Calculated properties

* tetragonal TiGe₂O₆ (P4₂/mnm, tetragonal): DFT (r2SCAN) volume 9.7 Å^3/atom
* cubic CuIn₂Se₄ (Fd3̄m, cubic): r²SCAN+rVV10 volume 23.7 Å^3/atom
* Bi4Sb3Te (Pm): r²SCAN+rVV10 volume 32.5 Å^3/atom
* antiperovskite Ti₃TlN: DFT (r2SCAN) volume 14.9 Å^3/atom